Relaxed structures from a DFT study of an N vacancy near the interface of Si3N4 on GaN(1-100)

They can include metastable forms and reference structures, such as a clean host or a free molecule. Learned potentials proposed many of the starting structures, and made any amorphous part.

A periodic cell (Ga160H36N299Si100, charge +1), relaxed in HSE06:
595
Lattice="12.7344 10.3688 0 -12.7344 10.3688 0 -0.7444 -0.0573 24.4299" pbc="T T T"
H 7.713 9.902 -0.002
Ga -8.035 12.789 0.444
Ga -4.932 12.959 0.444
Ga 7.799 12.965 0.449
Ga -1.784 2.447 0.52
N 4.566 4.475 0.518
Ga -1.774 12.811 0.498
Ga 4.698 12.79 0.456
N 4.569 14.838 0.524
N -11.296 9.614 0.605
N 1.441 9.607 0.581
Ga 1.476 12.898 0.649
Ga 1.477 2.53 0.655
N -1.895 4.468 0.738
N -5.031 4.611 0.692
N 1.306 4.576 0.684
N -1.858 9.7 0.652
N 10.854 9.699 0.675
N -1.894 14.83 0.74
N 1.303 14.944 0.683
N -5.027 14.972 0.697
N -7.986 9.686 0.845
Ga -8.173 7.747 0.926
Ga -1.881 7.735 0.919
Ga 1.295 7.692 0.907
Ga 4.56 7.747 0.915
N 4.748 9.69 0.852
Ga -1.89 18.097 0.918
Ga 1.288 18.058 0.902
Ga -5.009 7.714 0.959
Ga 7.722 7.708 0.965
N 7.778 9.648 0.983
N -4.95 9.652 0.969
N -0.183 1.925 1.549
Ga -0.172 10.337 1.502
Ga 12.549 10.338 1.513
N -3.374 12.318 1.521
N -0.181 12.291 1.541
N 9.35 12.321 1.538
Ga 2.962 5.135 1.573
Ga -9.692 10.339 1.631
Ga 3.039 10.336 1.623
N -9.628 12.3 1.592
N 3.103 12.298 1.591
N -6.468 12.358 1.571
N 6.266 12.358 1.578
Ga 2.96 15.505 1.573
Ga -3.443 5.14 1.735
Ga -0.278 5.147 1.685
Ga 6.113 5.125 1.679
Ga -3.356 10.379 1.707
Ga 9.365 10.38 1.732
Ga -3.442 15.506 1.736
Ga -0.281 15.517 1.685
Ga 6.115 15.495 1.683
N -6.62 7.062 1.831
N -0.302 7.107 1.84
N 2.925 7.087 1.752
N 6.107 7.062 1.833
Ga -6.501 10.42 1.786
Ga 6.231 10.42 1.799
N -0.31 17.477 1.841
N 2.921 17.456 1.75
N -3.433 7.08 1.867
N -3.439 17.446 1.875
Ga -0.21 2.542 3.433
Ga 3.026 2.559 3.443
N 2.972 4.515 3.439
N -0.199 9.721 3.41
Ga -3.388 12.924 3.433
Ga -0.208 12.911 3.426
Ga 3.026 12.927 3.442
Ga 9.342 12.925 3.445
N 2.973 14.882 3.437
N -0.208 20.091 3.418
N -3.425 4.498 3.544
N -0.239 4.496 3.507
N -9.755 9.701 3.468
N -3.369 9.718 3.532
N 2.98 9.7 3.465
Ga -6.55 12.94 3.45
Ga 6.185 12.939 3.458
N -6.605 14.88 3.507
N -3.426 14.865 3.545
N -0.24 14.864 3.506
N 6.132 14.879 3.509
Ga -6.6 7.749 3.617
Ga 2.943 7.736 3.57
Ga 6.128 7.749 3.62
Ga -3.414 7.753 3.641
Ga -0.248 7.761 3.616
Ga 9.313 7.752 3.648
N -6.565 9.714 3.579
N 6.168 9.713 3.592
N 9.356 9.717 3.554
Ga -0.254 18.13 3.616
Ga 2.941 18.104 3.568
N -1.795 1.929 4.394
N 1.402 1.934 4.369
Ga 1.373 5.14 4.405
Ga 4.536 5.154 4.432
Ga -11.357 10.348 4.379
Ga -8.179 10.348 4.438
Ga -1.766 10.348 4.412
Ga 1.381 10.348 4.378
Ga 4.552 10.348 4.446
Ga 10.963 10.347 4.426
N -8.14 12.301 4.409
N -4.968 12.303 4.403
N -1.793 12.297 4.385
N 1.402 12.302 4.366
N 4.593 12.3 4.413
N 7.764 12.302 4.417
Ga 1.373 15.509 4.404
Ga 4.537 15.522 4.431
Ga -1.82 5.142 4.461
Ga -5.014 5.153 4.463
N -8.206 7.108 4.494
N -5.014 7.105 4.525
N -1.824 7.1 4.532
N 1.358 7.1 4.487
N 4.524 7.109 4.504
N 7.712 7.107 4.534
Ga -4.966 10.353 4.457
Ga 7.762 10.352 4.48
Ga -5.017 15.523 4.462
Ga -1.822 15.512 4.46
N -1.83 17.469 4.534
N 1.355 17.469 4.481
Ga 1.382 2.559 6.237
N -11.366 9.703 6.229
N 1.375 9.703 6.229
Ga 1.385 12.928 6.235
Ga -1.804 2.553 6.262
N -5.015 4.513 6.297
N -1.825 4.505 6.299
N 1.376 4.513 6.259
N 4.545 4.524 6.277
Ga -5.013 7.747 6.343
Ga -1.828 7.739 6.346
Ga 1.361 7.742 6.31
Ga -8.195 7.75 6.32
Ga 4.532 7.752 6.331
N -8.196 9.709 6.267
N -4.989 9.704 6.273
N -1.785 9.7 6.255
N 4.537 9.709 6.278
N 7.74 9.705 6.3
N 10.944 9.7 6.269
Ga -8.167 12.94 6.261
Ga -4.99 12.937 6.264
Ga -1.802 12.924 6.253
Ga 4.568 12.937 6.267
Ga 7.744 12.933 6.278
N -5.021 14.887 6.297
N -1.828 14.875 6.297
N 1.377 14.881 6.256
N 4.549 14.889 6.275
Ga -1.834 18.108 6.348
Ga 1.36 18.11 6.304
Ga 7.709 7.749 6.354
N -0.201 1.92 7.195
Ga -3.425 5.14 7.23
Ga -0.219 5.136 7.202
Ga 2.957 5.155 7.213
Ga 6.127 5.162 7.233
N -0.226 7.093 7.234
N 2.942 7.11 7.245
Ga -9.79 10.346 7.177
Ga -3.389 10.339 7.159
Ga -0.197 10.333 7.182
Ga 2.945 10.346 7.19
Ga 9.345 10.337 7.185
Ga -6.591 10.354 7.16
Ga 6.134 10.351 7.189
N -9.766 12.305 7.19
N -6.583 12.312 7.209
N -3.394 12.295 7.189
N -0.201 12.288 7.186
N 2.969 12.302 7.195
N 6.15 12.308 7.223
N 9.342 12.292 7.204
Ga -3.429 15.513 7.228
Ga -0.219 15.505 7.198
Ga 2.961 15.52 7.21
Ga 6.133 15.525 7.23
N -0.229 17.462 7.224
N 2.947 17.476 7.226
Ga -0.2 20.701 7.193
N -6.608 7.112 7.25
N -3.427 7.095 7.254
N 6.112 7.118 7.271
N -3.436 17.467 7.255
N -0.218 4.492 9.044
N -9.788 9.712 9.012
N -6.6 9.723 8.973
N -3.413 9.681 8.967
N -0.192 9.685 9.023
N 2.946 9.71 9.03
N 6.121 9.725 9.011
N 9.327 9.683 9.001
Ga -3.404 12.926 9.044
Ga -0.2 12.905 9.047
Ga 2.973 12.944 9.046
Ga -9.764 12.954 9.038
N -0.219 14.855 9.037
Ga -0.252 18.091 9.05
N -0.195 20.052 9.035
Ga -0.201 2.538 9.055
Ga -3.399 2.552 9.059
N -3.448 4.501 9.074
N 2.968 4.536 9.067
Ga -3.454 7.726 9.087
Ga -0.252 7.729 9.059
Ga -9.791 7.751 9.05
Ga -6.609 7.765 9.083
Ga 2.932 7.756 9.071
Ga 6.102 7.768 9.11
Ga -6.586 12.964 9.066
Ga 6.147 12.953 9.082
N -6.613 14.911 9.079
N -3.456 14.874 9.072
N 2.975 14.894 9.06
N 6.133 14.899 9.074
Ga -3.466 18.094 9.089
Ga -1.824 10.301 9.873
Ga 7.737 10.348 9.892
Ga 10.922 10.291 9.922
Ga -8.181 10.4 9.872
Ga -4.996 10.35 9.865
Ga 4.538 10.387 9.925
N -1.857 17.414 9.946
N -1.795 1.883 9.986
N 1.409 1.917 10.007
Ga -1.833 5.102 9.957
Ga 1.365 5.139 9.978
Ga 4.552 5.18 10.041
N -8.209 7.12 9.99
N -1.847 7.055 9.97
N 1.334 7.1 9.993
N 4.495 7.134 10.046
Ga -11.348 10.323 9.998
Ga 1.381 10.323 10
N -4.987 12.316 9.994
N -1.799 12.253 9.962
N 1.404 12.274 10.004
N 4.539 12.348 10.035
N 7.751 12.312 10.009
N -8.193 12.365 10.016
Ga -1.833 15.46 9.954
Ga 1.369 15.49 9.972
Ga 4.562 15.535 10.03
N 1.342 17.453 9.952
Ga -5.035 5.152 10.052
N -5.044 7.104 10.054
N 7.672 7.111 10.06
Ga -5.042 15.528 10.052
N -1.841 9.609 11.641
N -5.007 9.682 11.632
N -8.139 9.771 11.643
N 10.927 9.58 11.703
N 7.728 9.686 11.664
N 4.561 9.766 11.718
Ga -1.763 2.477 11.839
Ga 1.44 2.546 11.846
N -1.83 4.431 11.772
N 1.384 4.502 11.816
Ga -1.911 7.674 11.79
Ga -8.261 7.811 11.789
Ga 1.27 7.757 11.794
Ga -1.78 12.82 11.823
N -1.846 14.762 11.763
N 1.391 14.815 11.797
Ga -1.919 18.004 11.769
Ga 1.286 18.086 11.758
N -5.085 4.547 11.921
N 4.564 4.639 11.92
Ga -5.087 7.759 11.915
Ga 4.415 7.815 11.861
Ga 7.616 7.765 11.92
N -11.312 9.678 11.858
N 1.405 9.701 11.875
Ga 1.442 12.868 11.855
Ga -4.961 12.968 11.853
Ga 4.543 13.022 11.9
Ga 7.782 12.96 11.869
Ga -8.188 13.051 11.878
N -5.102 14.921 11.918
N 4.589 14.97 11.903
Ga -6.534 10.413 12.543
Ga 9.34 10.144 12.633
Ga -3.411 10.157 12.597
Ga 6.197 10.405 12.579
N -6.583 12.337 12.648
N -0.317 17.312 12.638
Ga -0.247 5.054 12.721
Ga -12.975 10.23 12.744
Ga -0.291 10.23 12.694
N 6.161 12.328 12.668
Ga -0.246 15.305 12.723
N 2.843 17.446 12.711
N -0.102 1.834 12.753
Ga -3.414 4.966 12.8
Ga 2.902 5.205 12.827
N -3.454 6.946 12.809
N -0.321 7.094 12.757
Ga -9.613 10.322 12.765
Ga 3.086 10.305 12.846
N -3.377 12.111 12.778
N 9.375 12.109 12.798
N -0.119 12.18 12.769
Ga -3.421 15.327 12.791
Ga 2.924 15.506 12.793
N -3.488 17.311 12.775
N 2.737 7.148 12.88
N -6.744 7.359 12.943
N 5.951 7.377 12.979
N -9.715 12.297 12.986
N 3.007 12.272 13.016
Ga -6.633 5.288 13.051
Ga 6.096 5.307 13.06
H -6.583 12.512 13.653
H 6.156 12.513 13.671
H -0.942 9.66 13.992
N -8.902 9.15 14.138
Si -10.071 7.963 14.228
N -3.777 9.207 14.186
N 8.933 9.198 14.22
H -0.754 20.251 14.151
N -0.355 4.005 14.301
N 3.757 9.152 14.297
Si -0.311 17.776 14.301
N -3.437 3.879 14.386
Si -0.32 7.633 14.44
Si -7.289 8.539 14.353
Si 5.396 8.553 14.411
N -6.376 9.957 14.368
N 6.326 9.96 14.405
N -3.43 14.249 14.372
N -0.273 14.363 14.365
N 3.135 14.673 14.448
Si -3.167 2.185 14.517
Si -0.121 2.351 14.451
N 3.147 4.347 14.461
Si -3.458 7.561 14.484
Si 2.535 8.012 14.466
Si -3.17 12.555 14.494
Si -0.11 12.699 14.481
Si -3.471 17.911 14.451
Si -9.812 13.023 14.643
N 1.05 18.798 14.616
Si 2.882 12.986 14.692
N 0.971 8.779 14.894
N 5.995 15.345 15.001
N -6.724 15.372 15.01
N -1.864 17.886 14.965
N -1.579 1.765 15.132
N -1.879 7.572 15.11
N -1.59 12.094 15.099
Si -4.867 10.039 15.17
Si 7.846 10.036 15.201
N 0.31 6.291 15.262
N 1.398 2.184 15.41
N 1.385 12.383 15.445
N 0.272 16.638 15.42
Si 4.481 4.417 15.546
N -4.332 6.312 15.499
H -1.62 11.185 15.543
Si 4.455 14.755 15.546
N -4.324 16.689 15.496
H 11.156 11.217 15.561
N -4.177 11.6 15.603
N 8.565 11.598 15.637
Si -0.464 4.876 15.698
N 2.868 17.497 15.69
N 2.784 6.984 15.796
N -7.167 7.566 15.759
N 5.529 7.566 15.798
N -8.452 13.01 15.801
N 4.248 12.986 15.835
Si -0.357 15.166 15.85
Si -3.589 4.688 15.857
Si -3.558 15.05 15.856
H -1.807 17.646 15.947
Si -5.998 6.286 16.035
Si 6.751 6.313 16.051
H -1.86 7.328 16.092
Si 1.265 17.793 16.089
N -1.961 4.911 16.494
N -5.02 9.034 16.528
H -5.419 13.906 16.485
H 7.305 13.919 16.537
N -1.957 15.223 16.502
Si 1.337 6.508 16.562
N 7.667 9.035 16.56
Si 0.826 9.323 16.61
H 1.609 4.238 16.71
Si -8.548 7.098 16.692
Si 4.172 7.093 16.743
H -5.986 8.749 16.658
H 6.687 8.823 16.719
N -4.481 3.568 16.909
N -10.494 10.466 16.885
N -4.482 13.924 16.881
N 4.265 5.344 17.025
N 4.252 15.724 16.997
Si 1.647 1.727 17.124
N 0.826 4.766 17.118
N 2.109 10.341 17.113
H 1.596 15.164 17.089
Si 1.57 12.001 17.227
N 0.647 14.832 17.222
Si -4.092 12.241 17.266
Si 8.633 12.25 17.306
N 0.805 7.812 17.471
N -0.666 9.859 17.543
Si 4.387 12.546 17.497
Si -8.295 12.601 17.466
H -2.825 9.788 17.607
H 9.885 9.796 17.601
N 0.78 18.393 17.556
Si -11.684 9.708 17.843
N -6.129 6.234 17.891
N 6.617 6.249 17.898
Si -4.205 9.474 17.941
N -0.664 20.363 17.93
Si 8.508 9.47 17.96
N -7.955 10.966 18.035
Si -1.889 5.421 18.104
N -8.898 8.089 18.075
N 3.781 8.058 18.138
Si -9.293 9.83 18.1
N 4.682 10.912 18.101
N -9.882 12.905 18.116
Si -1.864 15.716 18.111
N 0.249 2.115 18.172
N -2.617 12.447 18.198
N 2.808 12.814 18.16
N -7.091 13.64 18.231
N 5.598 13.625 18.232
N -2.626 2.146 18.264
Si 5.401 5.069 18.264
N -1.771 7.099 18.332
Si 3.259 9.761 18.317
N -5.007 11.034 18.283
N 7.701 11.038 18.302
N 0.22 12.326 18.283
Si 5.364 15.438 18.254
N -1.826 17.413 18.299
Si -0.544 8.283 18.384
Si -1.205 11.327 18.534
Si -0.661 18.602 18.46
Si -1.216 1.097 18.683
Si 0.434 3.789 18.686
Si 0.367 14.036 18.711
H 2.366 6.131 18.928
N -4.272 8.08 18.948
H 2.339 16.546 18.863
N -3.375 5.18 18.965
N 8.461 8.072 18.964
Si -6.521 10.63 19.021
Si 6.158 10.624 19.031
N -3.389 15.496 18.955
N -1.105 4.297 19.146
N -10.64 9.853 19.225
N -1.159 14.573 19.206
Si -5.869 7.491 19.266
Si 6.864 7.497 19.286
Si -2.763 13.855 19.347
Si -2.737 3.563 19.38
Si -3.157 6.899 19.396
N -6.694 8.988 19.387
N 6.033 8.98 19.406
Si -3.194 17.202 19.383
Si 3.423 17.36 19.411
Si 3.459 6.956 19.465
N 4.811 5.831 19.723
N 4.776 16.224 19.709
Si 2.775 2.889 19.851
N 1.598 4.19 19.895
H -5.226 4.344 19.871
N 0.039 8.54 19.927
Si -6.919 13.118 19.898
Si 5.8 13.126 19.904
Si 2.766 13.247 19.863
N 1.57 14.519 19.899
H -5.224 14.719 19.898
H -7.371 8.918 20.142
H 5.321 8.897 20.125
N -0.145 18.762 20.061
N -1.642 10.779 20.219
Si 1.696 9.133 20.336
N 11.075 10.863 20.335
Si -11.245 8.934 20.512
N -6.696 11.528 20.503
N 6.02 11.535 20.515
N -8.403 13.619 20.486
N 4.321 13.64 20.496
N -5.776 14.204 20.588
N 6.967 14.203 20.57
N -9.917 7.831 20.803
N 2.871 7.88 20.793
N -3.248 2.88 20.907
N -3.285 13.164 20.866
H -0.649 13.705 20.904
H -0.638 3.404 20.96
N -2.684 6.904 20.997
N -5.813 7.221 20.993
N 6.897 7.219 21.011
N -10.613 12.192 20.989
N 2.172 12.156 21.017
N -2.755 17.25 21.001
Si 4.816 4.769 21.12
Si -0.744 9.544 21.083
Si 4.786 15.17 21.11
Si -0.852 19.902 21.149
H -1.998 6.174 21.198
H -2.056 16.536 21.215
H -5.725 6.262 21.289
H 7.023 6.264 21.304
H -9.936 11.557 21.39
Si -2.097 1.737 21.533
N -0.615 2.558 21.512
Si 1.771 5 21.459
H 2.926 11.712 21.534
Si -2.095 12.04 21.452
N -0.616 12.865 21.47
Si 1.75 15.337 21.451
N 0.809 9.865 21.704
N -12.031 9.786 21.799
Si -4.692 3.25 21.864
N 3.374 5.204 21.854
Si -4.687 13.585 21.862
N 3.351 15.577 21.872
Si 0.966 2.335 22.139
Si 0.954 12.67 22.121
N 1.171 6.406 22.327
Si -6.822 11.368 22.296
Si 5.907 11.379 22.298
N 1.162 16.744 22.347
Si -2.866 7.846 22.367
Si -5.74 8.266 22.431
Si 6.95 8.263 22.447
H -1.175 14.26 22.439
Si -2.943 18.2 22.374
H -1.156 3.907 22.477
Si 2.606 7.496 22.476
N -1.665 9.091 22.459
Si 2.621 17.811 22.494
N -1.759 19.445 22.498
N 1.221 3.934 22.642
N -4.151 9.029 22.611
N 8.522 9.031 22.645
N 1.204 14.269 22.635
N -6.952 9.582 22.668
N 5.76 9.591 22.68
N -7.147 15.212 22.694
N 5.588 15.229 22.677
N -4.273 4.619 22.845
N -1.269 4.854 22.849
N -4.272 14.959 22.842
N -1.279 15.194 22.844
N -5.596 12.467 22.897
N 7.136 12.485 22.895
N -10.035 9.181 23.092
N 2.704 9.195 23.103
N -2.564 11.692 23.119
N 10.149 11.704 23.168
Si -2.836 10.029 23.337
Si 1.236 10.094 23.338
N -8.284 11.613 23.292
N 4.441 11.628 23.296
Si 0.342 5.213 23.418
Si 4.074 5.305 23.42
Si 9.839 10.032 23.367
Si -11.504 10.086 23.375
Si 0.333 15.547 23.413
Si 4.078 15.661 23.427
N 1.03 1.398 23.547
Si -5.729 5.339 23.517
Si -8.529 9.911 23.522
Si 4.203 9.924 23.534
N 1.012 11.761 23.547
Si -5.726 15.691 23.522
Si -2.766 5.173 23.569
N -5.804 7.036 23.639
N 6.907 7.021 23.648
Si -2.773 15.523 23.568
N -2.785 6.839 23.714
N -8.991 6.922 23.674
N 3.723 6.933 23.656
N -2.821 17.188 23.717
H 0.027 6.792 24.085
H 0.022 17.179 24.075
H -5.765 9.846 24.414
